{"compound": "FrSnTe3", "space_group": "P-1", "method": "r²SCAN", "lattice constant a [Å]": 7.845, "lattice constant b [Å]": 8.321, "lattice constant c [Å]": 8.518}
{"compound": "ilmenite-type zinc metagermanate", "system": "Ta_{Zn} defect, sublattice concentration 1/8", "method": "r²SCAN", "lattice constant a [Å]": 5.063, "lattice constant c [Å]": 13.97, "mean distance from the doped site to its 3 nearest neighbours [Å]": 1.965, "change in volume per atom [%]": 4.777}
{"compound": "HP-clinoenstatite magnesium metasilicate", "system": "Ge_{Si} defect, sublattice concentration 1/12", "method": "r²SCAN", "lattice constant a [Å]": 9.408, "lattice constant b [Å]": 8.833, "lattice constant c [Å]": 5.007, "mean distance from the doped site to its 4 nearest neighbours [Å]": 1.756, "change in volume per atom [%]": 0.693}
{"compound": "rhombohedral Ge2Se3", "space_group": "R-3m", "system": "P_{Se} defect (6-fold site), sublattice concentration 1/21", "method": "r²SCAN+rVV10", "lattice constant a [Å]": 3.703, "lattice constant c [Å]": 27.67, "mean distance from the doped site to its 6 nearest neighbours [Å]": 2.613, "change in volume per atom [%]": -1.046}
{"compound": "Co2Ir2Ru", "system": "(0001) film, thickness t ≈ 10 Å (ordered-cell indices)", "method": "PBEsol", "lattice constant a [Å]": 2.637, "mean distance to the nearest neighbour [Å]": 2.533, "height between the outermost atoms [Å]": 8.130}
{"compound": "Ca3Sn", "space_group": "P63/m", "method": "r²SCAN", "lattice constant a [Å]": 7.249, "lattice constant c [Å]": 5.562, "density [g/cm³]": 3.135, "mean distance to the nearest neighbour [Å]": 3.328, "shortest distance between two atoms [Å]": 3.328}
{"compound": "WC-type hafnium monosulfide", "system": "Br_{S} defect, sublattice concentration 1/18", "method": "r²SCAN", "lattice constant a [Å]": 3.401, "lattice constant c [Å]": 3.446, "mean distance from the doped site to its 6 nearest neighbours [Å]": 2.688, "change in volume per atom [%]": 0.786}
{"compound": "In3Te2S2", "space_group": "P-1", "method": "r²SCAN", "lattice constant a [Å]": 4.024, "lattice constant b [Å]": 6.916, "lattice constant c [Å]": 7.102, "density [g/cm³]": 5.876, "mean distance to the nearest neighbour [Å]": 2.745, "mean distance from Te to its 4 nearest neighbours [Å]": 2.957}
{"compound": "tetragonal ZnAu3Y4", "space_group": "P4/mmm", "system": "Ni_{Zn} defect, sublattice concentration 1/4", "method": "r²SCAN", "lattice constant a [Å]": 3.568, "lattice constant c [Å]": 14.26, "mean distance from the doped site to its 14 nearest neighbours [Å]": 3.258, "change in volume per atom [%]": -0.989}
{"compound": "Nb3MoRu", "space_group": "Cmcm", "method": "r²SCAN", "lattice constant a [Å]": 4.521, "lattice constant b [Å]": 16.23, "lattice constant c [Å]": 4.517, "density [g/cm³]": 9.533, "mean distance to the nearest neighbour [Å]": 2.753, "shortest distance between two atoms [Å]": 2.746}
{"compound": "orthorhombic HgMg3S4", "space_group": "Cmmm", "method": "r²SCAN", "lattice constant a [Å]": 7.496, "lattice constant b [Å]": 10.62, "lattice constant c [Å]": 3.751}
{"compound": "TiSn3S6Se2", "space_group": "C2", "system": "I substituting for Se, 1 in 4", "method": "r²SCAN", "lattice constant a [Å]": 12.78, "lattice constant b [Å]": 7.417, "lattice constant c [Å]": 7.488, "mean distance from the doped site to its 3 nearest neighbours [Å]": 3.025, "change in volume per atom [%]": 2.259}